Calculations on LiYInP2 (Pmmm) with LAK (remark: doubtful: it includes the strain energy of another functional's geometry) yield a formation energy of -0.63 eV per atom.
Calculations on MoOsK2O6 (P4/mmm) with r2SCAN meta-GGA yield a formation energy of -1.85 eV per atom.
Calculations on CuAgLi4P2 (R3m) with PBE+D3(BJ) (remark: doubtful: it includes the strain energy of another functional's geometry) yield a formation energy of -0.55 eV per atom.
Calculations on Ni5Pt (Cmmm) (moments aligned ferromagnetically) with GGA-PBE yield a formation energy of -0.04 eV per atom.
With MACE-MPA-0 (machine-learned potential), we obtain for HfCuPbO4 (I4mm) a formation energy of -1.99 eV per atom.
With GGA-PBE, we obtain for TaBiPb2O6 (Amm2) (remark: doubtful: it includes the strain energy of another functional's geometry) a formation energy of -1.66 eV per atom.
Calculations on KBiHf2O6 (I-42m) with r2SCAN meta-GGA yield a formation energy of -2.83 eV per atom.
With GGA-PBE, we obtain for δ′-NbN (P63/mmc) (started as NiAs type) a formation energy of -1.01 eV per atom. When NbN (phase not stated) is measured, the formation enthalpy is -56.2 kcal/mol (298 K).
Calculations on TiGa3In2Sb6 (Pmm2) with PET-OMat-S (machine-learned potential) yield a formation energy of -0.05 eV per atom.
With PBE+U, we obtain for CoCu2O2F (P-3m1) a formation energy of -1.01 eV per atom.
Calculations on Fe2In2CSe (P4mm) with GGA-PBEsol yield a formation energy of 0.04 eV per atom.
With PBE+U, we obtain for Co3FeGdC (P6/mmm) a formation energy of -0.16 eV per atom.
Calculations on LiTaO3 (Cmcm) with GGA-PBE yield a formation energy of -2.54 eV per atom. Experiment gives LiTaO3 (hexagonal, R3c) a formation enthalpy of -1419.2 kJ/mol, or -2.9418 eV/atom (298 K).
Calculations on Ti2HfBa3O9 (Cmmm) with r2SCAN meta-GGA yield a formation energy of -3.48 eV per atom.
Calculations on D022 tantalum trialuminide with vdW-DF-cx yield a formation energy of -0.30 eV per atom. Experimentally, TaAl3 (I4/mmm) has a formation enthalpy of -95.3 kJ/mol (298 K, Knudsen effusion mass spectrometry).
With GGA-PBE, we obtain for InPbLi2 (P4/mmm) a formation energy of -0.28 eV per atom.